Calculated properties

r2SCAN+rVV10 predicts that lanthanum yttrium arsenide (LaYAs) (space group I4/mmm, tetragonal) has a volume of 25.6 Å^3/atom.